TaNb7As2P6 (Cm, no. 8), neutral vacancy on the As sublattice (VAs) (next to 6 Nb), 32 atoms per supercell, pure elements as reference | r2SCAN+SOC (remark: doubtful: it includes the strain energy of another functional's geometry) | formation energy: 3.87 eV
PtAgCuAl3 intermetallic (Pmm2, no. 25), neutral Pt on the Ag site (PtAg), 24 atoms per supercell, pure elements as reference | r2SCAN+SOC | formation energy: -0.99 eV
barium zirconium tungsten nitride (BaZrWN4) (P2_1/m, no. 11), neutral W on the Zr site (WZr), 28 atoms per supercell, pure elements as reference | DFT (PBEsol) | formation energy: 4.53 eV
silver gallium aluminum oxide (Ag2GaAlO4) (I-4, no. 82), neutral H interstitial defect (H_i), 32 atoms per supercell, pure elements as reference | DFT-LDA (remark: doubtful: it includes the strain energy of another functional's geometry) | formation energy: -0.12 eV
Pt9AgCu2 intermetallic (P4/mmm, no. 123), neutral Ag on the Pt site (AgPt) (site 4 of 4), 48 atoms per supercell, pure elements as reference | optPBE-vdW (remark: doubtful: it includes the strain energy of another functional's geometry) | formation energy: 0.39 eV
NbMo5Pt2 intermetallic (P-4m2, no. 115), neutral vacancy on the Pt sublattice (VPt), 32 atoms per supercell, pure elements as reference | r2SCAN+SOC (remark: doubtful: it includes the strain energy of another functional's geometry) | formation energy: 3.64 eV
Sb6S2Se3Te4 (P1), neutral Se vacancy (site 2 of 3), 30-atom cell, from the pure elements | PET-OMat-S+D3(BJ) (machine-learned potential) | formation energy: 1.49 eV
Zr2NiAsP (P6_3/mmc, no. 194), neutral P on the As site (PAs), 30 atoms per supercell, pure elements as reference | HSE06 hybrid DFT (remark: doubtful: it includes the strain energy of another functional's geometry) | formation energy: -0.55 eV
Ni8Al intermetallic (I4/mmm, no. 139), neutral vacancy on the Ni sublattice (VNi) (next to 1 Al and 11 Ni), 27-atom supercell, Ni-rich conditions | SevenNet-0 (machine-learned potential) | formation energy: 1.34 eV
Sr3Ag8In3 intermetallic (C2/m, no. 12), neutral vacancy on the In sublattice (VIn) (next to 4 Ag and 4 In), 28 atoms per supercell, pure elements as reference | r2SCAN meta-GGA | formation energy: 0.98 eV
zirconium platinum selenide (Zr2Pt3Se10) (P-3m1, no. 164), neutral vacancy on the Zr sublattice (VZr), 45 atoms per supercell, pure elements as reference | PET-MAD-S 1.6 (machine-learned potential) (remark: doubtful: it includes the strain energy of another functional's geometry) | formation energy: 7.56 eV
ScPd5Si (P4/mmm), neutral Pd vacancy (12-fold site), 28-atom cell, from the pure elements | DFT (PBEsol) | formation energy: 2.10 eV
aluminum zirconium tantalum oxide (AlZrTaO6) (P4_2nm, no. 102), neutral vacancy on the Ta sublattice (VTa), 36 atoms per supercell, pure elements as reference | r2SCAN meta-GGA | formation energy: 17.73 eV
ZrV4Ru5 intermetallic (P4/mmm, no. 123), neutral Zr on the Ru site (Zr_Ru) (14-fold site), 40 atoms per supercell, pure elements as reference | DFT (PBEsol) | formation energy: 0.63 eV
La8GeTe4S3 (R-3m, no. 166), neutral vacancy on the La sublattice (VLa) (next to 1 Ge, 2 S and 3 Te), 32 atoms per supercell, pure elements as reference | PET-MAD-S 1.6 (machine-learned potential) | formation energy: 2.60 eV
titanium chromium carbide (TiCrC2) (P6_3/mmc, no. 194), neutral vacancy on the Cr sublattice (VCr), 32 atoms per supercell, pure elements as reference | HSE06 hybrid DFT (remark: doubtful: it includes the strain energy of another functional's geometry) | formation energy: 4.29 eV